First-principles data

RPBE//rev-vdW-DF2 run on BHN(CH₃)₂ on Mo(110) (remark: the same calculation in rev-vdW-DF2 missed its lab check) finished: formation energy ΔEf with respect to gaseous BH₃, NH₃, CH₄ and H₂ = -0.11 eV